Simulation summary

With DFT (r2SCAN), we obtain for N trapped at a vacancy of Ni in nickel monosilicide (Pnma) (3 Si and 1 Ni around N, counting Ni vacancy formation relative to pure Ni, N supplied by NH3 with loss of H2) (remark: not checked against measurements) a dissolution energy neglecting zero-point vibrations of 2.97 eV and a heat of solution with zero-point correction of 2.56 eV.
Calculations on the gas-phase reaction Ag(allyl) → Ag + allyl with PBE0-D3(BJ) (remark: not checked against measurements) yield a bond-breaking enthalpy at 298 K of 114.2 kJ mol⁻¹ and a ΔS of reaction at T = 298 K and p = 1 bar of 109 J/(mol K).
With rev-vdW-DF2, we obtain for the reaction 1/2 [RhCl(PF3)2]2(g) + 1/10 Si2H6(g) → Rh(s) + 2 PF3(g) + 1/5 SiCl2(g) + 3/5 HCl(g) (remark: this method missed its lab check, putting depositions too far uphill) an electronic reaction energy ΔE_r of 1.00 eV, a Δ_rG at 200 °C, p_i = 1 bar for every gas of -0.81 eV, a Δ_rG at 300 °C, p_i = 1 bar for every gas of -1.15 eV and a Δ_rG at 400 °C, p_i = 1 bar for every gas of -1.49 eV.
With DFT (r2SCAN), we obtain for an O atom (bonded to 1 In, 1 Ga and 1 Zn at 1.82 to 2.13 Å) (the higher in coupling of 2 such) in InGaZnO4 (amorphous, low density, 4.75 g/cm³) (quenched structure 2, no defects) (remark: such values missed their lab check; a learned potential made the glass) a ¹⁷O QCC (C_Q) of 5.40 MHz and an asymmetry η_Q of the quadrupole coupling tensor of 0.47.